Relaxed structures from a DFT study of Cu on Ge's site at the Lomer edge dislocation in Ge (Fd-3m)

They can include metastable forms and reference structures, such as a clean host or a free molecule. Learned potentials proposed many of the starting structures, and made any amorphous part.

The defect in the dipole's cell (CuGe559, charge -1), relaxed in r2SCAN:
560
Lattice="19.962 -20.1924 -2.0262 19.9653 20.1924 1.9898 0 0 16.0607" pbc="T T T"
Ge 20.051 -18.037 -0.024
Ge 18.17 -16.553 -0.024
Ge 22.155 -16.592 -0.026
Ge 20.486 -12.272 -0.021
Ge 24.501 -12.27 -0.026
Ge 16.579 -12.211 -0.017
Ge 12.645 -12.084 -0.012
Ge 14.651 -10.765 -0.015
Ge 18.554 -10.795 -0.018
Ge 22.497 -10.822 -0.024
Ge 26.57 -10.847 -0.027
Ge 8.628 -6.771 -0.005
Ge 12.631 -6.773 -0.011
Ge 16.512 -6.611 -0.014
Ge 20.39 -6.493 -0.019
Ge 24.427 -6.452 -0.024
Ge 28.564 -6.307 -0.028
Ge 32.678 -6.309 -0.031
Ge 10.63 -5.479 -0.007
Ge 6.758 -5.267 -0.002
Ge 14.499 -5.27 -0.01
Ge 18.35 -5.06 -0.016
Ge 22.333 -5.036 -0.019
Ge 26.402 -4.958 -0.024
Ge 34.847 -4.969 -0.034
Ge 30.62 -4.779 -0.031
Ge 9.397 -1.31 -0.009
Ge 11.888 -1.314 -0.01
Ge 1.613 -0.751 -0.006
Ge 5.645 -0.818 -0.005
Ge 15.65 -0.823 -0.015
Ge 19.683 -0.748 -0.016
Ge 23.723 -0.695 -0.018
Ge 37.502 -0.698 -0.04
Ge 27.828 -0.556 -0.023
Ge 33.392 -0.554 -0.033
Ge 19.693 -19.448 1.982
Ge 22.336 -15.157 1.983
Ge 18.353 -15.133 1.985
Ge 20.393 -13.7 1.985
Ge 24.426 -13.738 1.981
Ge 16.512 -13.584 1.989
Ge 10.617 -9.423 1.998
Ge 14.648 -9.424 1.992
Ge 18.552 -9.399 1.99
Ge 22.497 -9.368 1.984
Ge 26.572 -9.342 1.98
Ge 30.619 -9.334 1.976
Ge 8.591 -8.102 2.002
Ge 12.638 -8.105 1.996
Ge 16.577 -7.982 1.993
Ge 20.483 -7.921 1.989
Ge 24.5 -7.92 1.984
Ge 28.589 -7.827 1.979
Ge 10.64 -4.174 1.998
Ge 6.867 -3.9 2.002
Ge 14.417 -3.906 1.996
Ge 18.169 -3.641 1.991
Ge 22.153 -3.601 1.988
Ge 26.271 -3.495 1.983
Ge 34.971 -3.5 1.97
Ge 30.619 -3.242 1.977
Ge 8.87 -2.597 1.999
Ge 12.414 -2.602 1.998
Ge 5.189 -2.211 2.002
Ge 16.094 -2.22 1.993
Ge 20.046 -2.156 1.992
Ge 24.069 -2.112 1.989
Ge 37.174 -2.126 1.965
Ge 28.244 -1.972 1.983
Ge 32.993 -1.976 1.972
Ge 8.281 1.974 2
Ge 13.014 1.97 1.994
Ge 4.11 2.112 2.002
Ge 17.184 2.112 1.992
Ge 21.202 2.156 1.99
Ge 25.15 2.219 1.989
Ge 36.062 2.22 1.97
Ge 28.829 2.605 1.983
Ge 32.375 2.602 1.98
Ge 10.645 3.244 1.997
Ge 6.306 3.497 1.999
Ge 14.983 3.493 1.994
Ge 19.096 3.603 1.994
Ge 23.077 3.644 1.994
Ge 26.823 3.909 1.988
Ge 34.378 3.903 1.974
Ge 30.601 4.178 1.981
Ge 8.623 7.83 1.997
Ge 12.676 7.829 1.993
Ge 16.747 7.901 1.978
Ge 20.748 7.929 1.989
Ge 24.622 8.01 2.009
Ge 28.575 8.112 1.989
Ge 10.649 9.336 1.996
Ge 14.69 9.34 1.993
Ge 18.723 9.36 2.012
Ge 26.559 9.436 1.992
Ge 30.59 9.432 1.981
Ge 22.641 9.457 2.047
Ge 24.699 13.597 2.002
Ge 16.874 13.737 2
Ge 18.974 15.15 1.95
Ge 22.85 15.149 1.963
Ge 20.883 13.637 2.118
Ge 20.052 -18.036 3.99
Ge 18.171 -16.552 3.99
Ge 22.156 -16.591 3.99
Ge 20.487 -12.271 3.993
Ge 24.502 -12.27 3.989
Ge 16.58 -12.211 3.997
Ge 12.648 -12.084 4.001
Ge 14.654 -10.765 3.999
Ge 18.555 -10.795 3.997
Ge 22.498 -10.821 3.991
Ge 26.572 -10.847 3.987
Ge 8.64 -6.77 4.008
Ge 12.637 -6.773 4.003
Ge 16.515 -6.61 4.001
Ge 20.392 -6.493 3.996
Ge 24.428 -6.452 3.991
Ge 28.566 -6.307 3.986
Ge 32.683 -6.312 3.977
Ge 10.639 -5.476 4.006
Ge 6.779 -5.26 4.011
Ge 14.503 -5.268 4.003
Ge 18.352 -5.059 3.999
Ge 22.334 -5.036 3.996
Ge 26.404 -4.958 3.99
Ge 34.856 -4.975 3.969
Ge 30.624 -4.78 3.983
Ge 9.398 -1.31 4.007
Ge 11.89 -1.314 4.006
Ge 1.616 -0.752 4.005
Ge 5.647 -0.818 4.01
Ge 15.65 -0.822 4.001
Ge 19.684 -0.748 4
Ge 23.724 -0.694 3.997
Ge 37.506 -0.698 3.97
Ge 27.829 -0.557 3.992
Ge 33.393 -0.554 3.979
Ge 7.869 0.561 4.008
Ge 13.421 0.553 4.002
Ge 3.766 0.695 4.01
Ge 17.526 0.694 4
Ge 21.566 0.749 3.998
Ge 25.6 0.822 3.996
Ge 35.624 0.817 3.973
Ge 29.357 1.314 3.99
Ge 31.852 1.31 3.987
Ge 10.651 4.779 4.004
Ge 6.44 4.96 4.007
Ge 14.857 4.955 4.002
Ge 18.919 5.039 4.001
Ge 22.887 5.061 4.001
Ge 26.732 5.272 3.995
Ge 34.465 5.267 3.981
Ge 30.599 5.48 3.988
Ge 8.597 6.311 4.005
Ge 12.7 6.311 4.002
Ge 16.823 6.452 4
Ge 20.854 6.506 4.003
Ge 24.717 6.62 4.002
Ge 28.596 6.777 3.993
Ge 32.597 6.776 3.984
Ge 18.918 10.825 3.98
Ge 26.535 10.778 3.998
Ge 14.722 10.851 3.994
Ge 16.842 12.225 3.984
Ge 24.571 12.213 4.004
Cu 20.697 12.315 3.998
Ge 12.693 12.358 3.999
Ge 23.101 16.536 3.993
Ge 19.129 16.566 3.98
Ge 21.221 18.028 3.987
Ge 22.532 10.871 4.069
Ge 20.971 13.606 5.904
Ge 19.689 -19.444 5.996
Ge 22.336 -15.155 5.997
Ge 18.353 -15.131 5.998
Ge 20.393 -13.699 5.999
Ge 24.427 -13.737 5.996
Ge 16.513 -13.583 6.004
Ge 10.636 -9.425 6.014
Ge 14.656 -9.425 6.008
Ge 18.556 -9.4 6.005
Ge 22.499 -9.368 5.999
Ge 26.574 -9.342 5.995
Ge 30.62 -9.332 5.991
Ge 8.62 -8.102 6.015
Ge 12.65 -8.104 6.011
Ge 16.583 -7.982 6.008
Ge 20.486 -7.921 6.003
Ge 24.502 -7.919 5.998
Ge 28.59 -7.827 5.994
Ge 10.643 -4.174 6.014
Ge 6.869 -3.896 6.017
Ge 14.418 -3.906 6.012
Ge 18.169 -3.641 6.006
Ge 22.153 -3.601 6.003
Ge 26.271 -3.494 5.998
Ge 34.97 -3.505 5.977
Ge 30.62 -3.243 5.99
Ge 8.873 -2.597 6.016
Ge 12.416 -2.603 6.014
Ge 5.204 -2.195 6.029
Ge 16.095 -2.22 6.009
Ge 20.046 -2.156 6.007
Ge 24.069 -2.112 6.004
Ge 37.171 -2.129 5.966
Ge 28.244 -1.972 5.998
Ge 32.993 -1.977 5.984
Ge 8.283 1.975 6.016
Ge 13.015 1.969 6.01
Ge 4.111 2.113 6.017
Ge 17.184 2.112 6.008
Ge 21.202 2.156 6.006
Ge 25.151 2.219 6.005
Ge 36.063 2.219 5.981
Ge 28.83 2.605 5.997
Ge 32.375 2.601 5.994
Ge 10.646 3.244 6.012
Ge 6.308 3.498 6.015
Ge 14.983 3.493 6.011
Ge 19.097 3.603 6.008
Ge 23.078 3.643 6.007
Ge 26.824 3.908 6.003
Ge 34.379 3.903 5.987
Ge 30.602 4.178 5.995
Ge 8.626 7.83 6.012
Ge 12.682 7.831 6.008
Ge 16.76 7.908 6.017
Ge 20.756 7.924 6.02
Ge 24.652 7.98 6.016
Ge 28.582 8.111 5.999
Ge 10.653 9.336 6.01
Ge 14.698 9.342 6
Ge 18.741 9.37 5.969
Ge 22.682 9.41 6.008
Ge 26.569 9.433 6.002
Ge 30.595 9.432 5.994
Ge 24.729 13.6 5.999
Ge 16.881 13.72 5.977
Ge 19.002 15.099 5.968
Ge 22.886 15.16 6.03
Ge 20.051 -18.032 8.005
Ge 22.156 -16.588 8.004
Ge 18.169 -16.55 8.003
Ge 20.488 -12.271 8.009
Ge 24.503 -12.27 8.004
Ge 16.583 -12.212 8.012
Ge 12.652 -12.087 8.017
Ge 14.657 -10.766 8.015
Ge 18.557 -10.795 8.012
Ge 22.499 -10.821 8.006
Ge 26.573 -10.846 8.003
Ge 8.639 -6.771 8.023
Ge 12.636 -6.773 8.019
Ge 16.515 -6.611 8.016
Ge 20.392 -6.493 8.011
Ge 24.428 -6.452 8.006
Ge 28.563 -6.307 8.001
Ge 32.673 -6.309 7.994
Ge 10.637 -5.476 8.021
Ge 6.775 -5.26 8.024
Ge 14.503 -5.269 8.019
Ge 18.352 -5.059 8.014
Ge 22.334 -5.035 8.011
Ge 26.402 -4.957 8.006
Ge 34.833 -4.96 7.991
Ge 30.618 -4.777 8
Ge 9.4 -1.308 8.023
Ge 11.891 -1.315 8.022
Ge 5.653 -0.809 8.033
Ge 15.65 -0.823 8.017
Ge 1.612 -0.745 8.024
Ge 19.683 -0.748 8.015
Ge 23.724 -0.695 8.013
Ge 37.506 -0.701 7.982
Ge 27.829 -0.557 8.007
Ge 33.392 -0.556 7.993
Ge 7.875 0.566 8.027
Ge 13.421 0.553 8.019
Ge 3.768 0.697 8.025
Ge 17.526 0.693 8.015
Ge 21.566 0.747 8.013
Ge 25.6 0.822 8.011
Ge 35.623 0.816 7.982
Ge 29.358 1.313 8.004
Ge 31.854 1.311 8
Ge 10.652 4.78 8.019
Ge 14.854 4.95 8.023
Ge 6.44 4.961 8.022
Ge 18.917 5.031 8.02
Ge 22.893 5.055 8.019
Ge 26.739 5.267 8.014
Ge 34.465 5.268 7.993
Ge 30.601 5.481 8.002
Ge 8.598 6.311 8.02
Ge 12.701 6.311 8.016
Ge 16.822 6.443 8.019
Ge 20.856 6.49 8.018
Ge 24.726 6.609 8.022
Ge 28.6 6.777 8.007
Ge 32.599 6.777 7.997
Ge 14.706 10.85 8.007
Ge 18.789 10.822 7.988
Ge 22.678 10.795 8.026
Ge 26.578 10.773 8.011
Ge 24.649 12.219 8.003
Ge 16.781 12.269 7.997
Ge 20.777 12.318 7.989
Ge 12.688 12.364 8.012
Ge 19.132 16.565 7.981
Ge 23.113 16.572 8.022
Ge 21.216 18.036 8.004
Ge 19.687 -19.44 10.01
Ge 22.336 -15.156 10.014
Ge 18.354 -15.134 10.016
Ge 20.393 -13.7 10.014
Ge 24.427 -13.737 10.011
Ge 16.514 -13.585 10.019
Ge 10.635 -9.425 10.028
Ge 14.656 -9.425 10.023
Ge 18.556 -9.4 10.021
Ge 22.499 -9.369 10.015
Ge 26.574 -9.342 10.011
Ge 30.617 -9.332 10.007
Ge 8.62 -8.102 10.032
Ge 12.65 -8.104 10.026
Ge 16.583 -7.982 10.023
Ge 20.486 -7.921 10.019
Ge 24.502 -7.919 10.014
Ge 28.588 -7.826 10.01
Ge 10.639 -4.175 10.029
Ge 6.867 -3.902 10.034
Ge 14.418 -3.908 10.027
Ge 18.168 -3.642 10.022
Ge 22.153 -3.601 10.019
Ge 26.269 -3.494 10.014
Ge 34.959 -3.496 10
Ge 30.615 -3.24 10.007
Ge 8.869 -2.597 10.03
Ge 12.415 -2.605 10.029
Ge 5.195 -2.209 10.034
Ge 16.093 -2.222 10.024
Ge 20.046 -2.157 10.022
Ge 24.068 -2.112 10.02
Ge 37.154 -2.108 9.993
Ge 28.242 -1.97 10.014
Ge 32.985 -1.971 10.003
Ge 8.289 1.981 10.031
Ge 13.013 1.967 10.028
Ge 4.11 2.117 10.032
Ge 17.183 2.109 10.025
Ge 21.203 2.153 10.023
Ge 25.152 2.217 10.021
Ge 36.063 2.22 9.993
Ge 28.832 2.603 10.013
Ge 32.376 2.6 10.009
Ge 10.648 3.247 10.028
Ge 6.309 3.499 10.03
Ge 14.982 3.489 10.029
Ge 19.097 3.598 10.026
Ge 23.079 3.639 10.025
Ge 26.827 3.905 10.021
Ge 34.379 3.903 9.997
Ge 30.604 4.177 10.009
Ge 8.627 7.831 10.028
Ge 12.681 7.831 10.024
Ge 16.763 7.921 10.019
Ge 20.765 7.921 10.024
Ge 24.659 7.983 10.028
Ge 28.588 8.108 10.016
Ge 10.653 9.338 10.025
Ge 14.694 9.348 10.018
Ge 18.76 9.381 10.008
Ge 22.69 9.406 10.033
Ge 26.582 9.43 10.017
Ge 30.602 9.429 10.011
Ge 24.732 13.585 10.016
Ge 16.845 13.734 10.009
Ge 20.872 13.695 10.025
Ge 22.898 15.145 10.019
Ge 18.933 15.159 10.005
Ge 20.051 -18.036 12.024
Ge 18.169 -16.552 12.021
Ge 22.155 -16.591 12.02
Ge 20.487 -12.272 12.024
Ge 24.502 -12.27 12.02
Ge 16.582 -12.213 12.028
Ge 12.651 -12.087 12.032
Ge 14.655 -10.766 12.03
Ge 18.556 -10.796 12.028
Ge 22.498 -10.822 12.022
Ge 26.572 -10.847 12.018
Ge 8.636 -6.771 12.041
Ge 12.634 -6.773 12.034
Ge 16.514 -6.611 12.032
Ge 20.391 -6.493 12.026
Ge 24.427 -6.452 12.022
Ge 28.562 -6.306 12.018
Ge 32.67 -6.308 12.013
Ge 10.635 -5.477 12.037
Ge 6.771 -5.262 12.044
Ge 14.502 -5.269 12.035
Ge 18.351 -5.06 12.029
Ge 22.333 -5.036 12.026
Ge 26.401 -4.957 12.021
Ge 34.83 -4.958 12.009
Ge 30.616 -4.776 12.016
Ge 9.396 -1.312 12.039
Ge 11.887 -1.319 12.038
Ge 5.652 -0.809 12.037
Ge 15.649 -0.825 12.032
Ge 19.683 -0.75 12.031
Ge 1.611 -0.74 12.038
Ge 23.724 -0.695 12.028
Ge 37.495 -0.683 12.001
Ge 27.828 -0.555 12.024
Ge 33.39 -0.553 12.012
Ge 13.417 0.547 12.034
Ge 7.875 0.565 12.034
Ge 3.768 0.698 12.037
Ge 17.525 0.69 12.031
Ge 21.566 0.745 12.03
Ge 25.601 0.822 12.028
Ge 35.616 0.829 12.001
Ge 29.357 1.316 12.023
Ge 31.852 1.313 12.02
Ge 10.652 4.781 12.035
Ge 6.44 4.961 12.038
Ge 14.859 4.958 12.032
Ge 18.919 5.035 12.032
Ge 22.893 5.059 12.032
Ge 26.738 5.27 12.029
Ge 34.469 5.263 12.01
Ge 30.603 5.478 12.018
Ge 8.598 6.311 12.036
Ge 12.701 6.312 12.033
Ge 16.829 6.458 12.03
Ge 20.856 6.497 12.033
Ge 24.726 6.614 12.036
Ge 28.603 6.775 12.023
Ge 32.602 6.772 12.013
Ge 14.697 10.85 12.028
Ge 18.763 10.82 12.028
Ge 22.684 10.798 12.043
Ge 26.58 10.77 12.026
Ge 24.656 12.22 12.03
Ge 16.765 12.277 12.025
Ge 20.761 12.285 12.032
Ge 12.682 12.366 12.031
Ge 19.108 16.594 12.017
Ge 23.092 16.553 12.032
Ge 21.211 18.041 12.019
Ge 19.69 -19.448 14.028
Ge 22.335 -15.157 14.029
Ge 18.352 -15.133 14.032
Ge 20.392 -13.7 14.03
Ge 24.426 -13.738 14.027
Ge 16.511 -13.584 14.036
Ge 10.632 -9.425 14.043
Ge 14.654 -9.425 14.038
Ge 18.555 -9.4 14.036
Ge 22.498 -9.369 14.03
Ge 26.573 -9.342 14.026
Ge 30.616 -9.332 14.023
Ge 8.614 -8.103 14.048
Ge 12.647 -8.104 14.042
Ge 16.581 -7.982 14.039
Ge 20.485 -7.921 14.034
Ge 24.501 -7.92 14.029
Ge 28.588 -7.826 14.025
Ge 10.637 -4.176 14.046
Ge 14.416 -3.908 14.043
Ge 18.168 -3.643 14.037
Ge 22.152 -3.602 14.034
Ge 26.269 -3.494 14.029
Ge 34.963 -3.498 14.021
Ge 30.617 -3.239 14.024
Ge 8.867 -2.601 14.046
Ge 12.413 -2.607 14.046
Ge 5.197 -2.197 14.038
Ge 16.093 -2.223 14.04
Ge 20.045 -2.158 14.038
Ge 24.067 -2.113 14.035
Ge 37.151 -2.103 14.004
Ge 28.241 -1.971 14.029
Ge 32.988 -1.973 14.02
Ge 8.282 1.975 14.045
Ge 13.011 1.967 14.037
Ge 4.11 2.114 14.048
Ge 17.183 2.11 14.037
Ge 21.203 2.155 14.036
Ge 25.151 2.219 14.036
Ge 36.061 2.22 14.016
Ge 28.828 2.607 14.032
Ge 32.375 2.603 14.028
Ge 10.645 3.243 14.042
Ge 6.307 3.497 14.044
Ge 14.981 3.489 14.036
Ge 19.097 3.6 14.039
Ge 23.079 3.642 14.038
Ge 26.822 3.911 14.038
Ge 34.379 3.904 14.02
Ge 30.602 4.179 14.027
Ge 8.626 7.83 14.043
Ge 12.679 7.831 14.04
Ge 16.76 7.921 14.04
Ge 20.761 7.924 14.042
Ge 24.651 7.99 14.045
Ge 28.585 8.108 14.03
Ge 10.651 9.338 14.042
Ge 14.692 9.348 14.039
Ge 18.755 9.382 14.048
Ge 26.578 9.432 14.036
Ge 30.6 9.429 14.025
Ge 24.726 13.585 14.042
Ge 16.842 13.738 14.038
Ge 20.862 13.698 14.041
Ge 22.893 15.146 14.04
Ge 18.929 15.167 14.025
Ge 6.859 -3.9 14.053
Ge 22.681 9.415 14.059
Ge 13.42 0.553 16.047
Ge 17.525 0.693 16.045
Ge 21.566 0.748 16.044
Ge 25.599 0.822 16.042
Ge 35.623 0.819 16.023
Ge 29.357 1.314 16.036
Ge 31.851 1.311 16.034
Ge 10.649 4.779 16.049
Ge 14.85 4.948 16.04
Ge 18.916 5.034 16.044
Ge 22.89 5.06 16.046
Ge 26.727 5.279 16.048
Ge 34.464 5.268 16.029
Ge 30.598 5.482 16.036
Ge 12.698 6.309 16.047
Ge 16.817 6.44 16.039
Ge 20.855 6.495 16.05
Ge 28.595 6.78 16.04
Ge 32.596 6.777 16.03
Ge 26.571 10.774 16.043
Ge 14.7 10.85 16.047
Ge 16.772 12.273 16.049
Ge 12.683 12.365 16.048
Ge 19.105 16.604 16.032
Ge 23.103 16.57 16.043
Ge 21.212 18.043 16.027
Ge 7.868 0.561 16.053
Ge 3.765 0.694 16.054
Ge 6.439 4.96 16.053
Ge 8.596 6.31 16.051
Ge 24.711 6.627 16.057
Ge 18.778 10.826 16.064
Ge 22.657 10.815 16.07
Ge 24.641 12.22 16.056
Ge 20.754 12.337 16.08
